[r2SCAN+U, with HSE06's ε∞] Ni2Ge3O8 (C2/m): static permittivity = 9.7
[HSE] BaCaLa2O2F6 (Pmma): calculated least direct gap = 6.23 eV
[HSE] GeICl (#62): calculated band gap = 3.27 eV
[Boltzmann equation in PET-OMat, on a structure that the potential relaxed and DFT didn't] calcite-type FeBO3 (R-3c), temperature: 300: mean width of the phonons, as a share of their frequency, at 300 K by the Boltzmann equation in a learned potential = 0.99 %, share of the lattice thermal conductivity that is tunnelling between modes at 300 K by the Boltzmann equation in a learned potential = 2.30 %, share of the heat-carrying phonons' scattering that is by four-phonon collisions at 300 K by the Boltzmann equation in a learned potential = 4.2 %, free path beyond which half of the heat is carried at 300 K by the Boltzmann equation in a learned potential = 29.5 nm
[HSE] MgMnB4 (#55): energy of formation = -0.13 eV per atom
[r²SCAN] LiMgPdSn-type TiVCrAl: calculated band gap = 0.66 eV
[the Boltzmann equation for a metal (on r2SCAN's electron-phonon coupling, with PBEsol's spin-orbit correction)] Ta2N (#164), spin-orbit: if heavy: phonon-limited resistivity at 300 K = 19.30 μΩ cm, phonon-limited resistivity at 300 K along the best direction in r2SCAN, with any correction for spin-orbit coupling = 13.52 μΩ cm, ratio of the highest to the lowest resistivity by direction in r2SCAN, with any correction for spin-orbit coupling = 1.82, mean free path of electrons at 300 K in r2SCAN, with any correction for spin-orbit coupling = 5.5 nm, Drude lifetime of the electrons at 300 K in r2SCAN, with any correction for spin-orbit coupling = 6.7 fs, resistivity at 300 K of a square wire 8 nm wide in r2SCAN, with any correction for spin-orbit coupling = 22.5 μΩ cm [experiment: Ta2N (hexagonal): resistivity = 263 μΩ cm]
[r2SCAN+rVV10] TlBiTe2 (R3m), temperature: 300: lattice thermal conductivity in its best direction at 300 K by the Boltzmann equation in r2SCAN = 0.79 W/(m K), mean lattice thermal conductivity with one isotope of each element at 300 K by the Boltzmann equation in r2SCAN = 0.74 W/(m K), share of the heat-carrying phonons' scattering that is by four-phonon collisions at 300 K by the Boltzmann equation in r2SCAN = 15.3 %, free path beyond which half of the heat is carried at 300 K by the Boltzmann equation in r2SCAN = 7.4 nm, lattice thermal conductivity along a at 300 K by the Boltzmann equation in r2SCAN = 0.79 W/(m K), lattice thermal conductivity along b at 300 K by the Boltzmann equation in r2SCAN = 0.79 W/(m K)